DFT results

1. AgCu2AsS4 (Pmn21): GGA-PBEsol lowest photon energy hν with α ≥ 10 μm⁻¹ 0.983 eV, power reflection coefficient at 589 nm 31.54 %, RI at 589 nm 3.268, Im(ñ) at 589 nm 0.936, RI at 193 nm 2.393, Im(ñ) at 193 nm 1.537
2. Ca4H7F (P-43m): LDA lowest photon energy hν with α ≥ 10 μm⁻¹ 3.494 eV, power reflection coefficient at 589 nm 12.92 %, RI at 589 nm 2.118, Im(ñ) at 589 nm 0.088, RI at 193 nm 1.683, Im(ñ) at 193 nm 1.018
3. AuAgF6 (R-3): r²SCAN lowest photon energy hν with α ≥ 10 μm⁻¹ 0.813 eV, power reflection coefficient at 589 nm 47.81 %, RI at 589 nm 0.970, Im(ñ) at 589 nm 1.885, RI at 193 nm 1.128, Im(ñ) at 193 nm 1.189
4. RhAsS (P213): HSE lowest photon energy hν with α ≥ 10 μm⁻¹ 2.518 eV, power reflection coefficient at 589 nm 38.69 %, RI at 589 nm 4.291, Im(ñ) at 589 nm 0.001, RI at 193 nm 2.148, Im(ñ) at 193 nm 2.169
5. H2NiSeO5 (C2/c): GGA-PBEsol lowest photon energy hν with α ≥ 10 μm⁻¹ 3.071 eV, power reflection coefficient at 589 nm 11.96 %, RI at 589 nm 2.015, Im(ñ) at 589 nm 0.255, RI at 193 nm 1.714, Im(ñ) at 193 nm 0.721
6. Mg8Sn2Se5STe4 (Pm): r²SCAN lowest photon energy hν with α ≥ 10 μm⁻¹ 2.179 eV, power reflection coefficient at 589 nm 35.65 %, RI at 589 nm 3.940, Im(ñ) at 589 nm 0.296, RI at 193 nm 2.001, Im(ñ) at 193 nm 2.167
7. ordered Rb0.5Na2.5As (P3m1): r²SCAN lowest photon energy hν with α ≥ 10 μm⁻¹ 1.801 eV, power reflection coefficient at 589 nm 29.65 %, RI at 589 nm 3.173, RI at 193 nm 0.757, Im(ñ) at 193 nm 1.382
8. wurtzite aluminum arsenide (P63mc): SG4 lowest photon energy hν with α ≥ 10 μm⁻¹ 2.780 eV, power reflection coefficient at 589 nm 33.85 %, RI at 589 nm 3.781, Im(ñ) at 589 nm 0.070, RI at 193 nm 1.105, Im(ñ) at 193 nm 2.563; vs observed: AlAs (zincblende, F-43m): refractive index 3.3 (wavelength between 540 and 590 nm)
9. strontium stannate (SrSnO3) (Imma): SG4 lowest photon energy hν with α ≥ 10 μm⁻¹ 3.194 eV, power reflection coefficient at 589 nm 15.09 %, RI at 589 nm 2.271, Im(ñ) at 589 nm 0.002, RI at 193 nm 2.453, Im(ñ) at 193 nm 0.757
10. Lu4Te3SO3 (C2): GGA-PBEsol (remark: doubtful: the k-mesh, or the interpolation on it, may be too coarse) lowest photon energy hν with α ≥ 10 μm⁻¹ 0.838 eV, power reflection coefficient at 589 nm 21.66 %, RI at 589 nm 2.631, Im(ñ) at 589 nm 0.499
11. Bi3Sb5O4S8 (Imm2): HSE06+D3(BJ) lowest photon energy hν with α ≥ 10 μm⁻¹ 1.222 eV, power reflection coefficient at 589 nm 49.70 %, RI at 589 nm 4.257, Im(ñ) at 589 nm 2.494, RI at 193 nm 1.546, Im(ñ) at 193 nm 2.488
12. Cu2Ga2TeS3 (C2): r²SCAN lowest photon energy hν with α ≥ 10 μm⁻¹ 2.086 eV, power reflection coefficient at 589 nm 32.66 %, RI at 589 nm 3.589, Im(ñ) at 589 nm 0.507, RI at 193 nm 2.383, Im(ñ) at 193 nm 2.037
13. LiCu2AgCl4 (I-4): r²SCAN lowest photon energy hν with α ≥ 10 μm⁻¹ 4.316 eV, power reflection coefficient at 589 nm 11.01 %, RI at 589 nm 1.988, Im(ñ) at 589 nm 0.090, RI at 193 nm 2.248, Im(ñ) at 193 nm 0.505
14. Mg4ZnSTe2Se2 (P1): r2SCAN-L lowest photon energy hν with α ≥ 10 μm⁻¹ 3.618 eV, power reflection coefficient at 589 nm 18.18 %, RI at 589 nm 2.487, Im(ñ) at 589 nm 0.000, RI at 193 nm 2.092, Im(ñ) at 193 nm 1.920
15. ZnO (Pm-3n), neutral O interstitial, 24-atom cell: GGA-PBEsol lowest photon energy hν with α ≥ 10 μm⁻¹ 2.919 eV, power reflection coefficient at 589 nm 12.15 %, RI at 589 nm 2.020, Im(ñ) at 589 nm 0.277, RI at 193 nm 1.910, Im(ñ) at 193 nm 0.405
16. SnGe2C4Si (I-4): HSE lowest photon energy hν with α ≥ 10 μm⁻¹ 4.758 eV, power reflection coefficient at 589 nm 20.98 %, RI at 589 nm 2.690, Im(ñ) at 589 nm 0.000, RI at 193 nm 4.043, Im(ñ) at 193 nm 1.574